near-interface V_P-F defect in a pseudomorphic In₀.₅Ga₀.₅As/InP(001) heterostructure, 2.3 Å from interface 1 on the InP side
functional: HISS
remark: one site in one model; shallow levels aren't counted; includes a wider rearrangement of the stack
stable charge with the Fermi level at the VBM of In0.5Ga0.5As: 2 e
stable charge with the Fermi level at the CBM of In0.5Ga0.5As: 0.00 e

V_As–2F complex near the Al₂O₃/cation-terminated In₀.₅Ga₀.₅As(001) interface, 2.0 Å into the In₀.₅Ga₀.₅As from interface 1, its upper cation-terminated (001) face against Al₂O₃
functional: TASK
remark: one site in one model; shallow levels aren't counted
stable charge with the Fermi level at the VBM of In0.5Ga0.5As: 1 e
stable charge with the Fermi level at the CBM of In0.5Ga0.5As: -1 e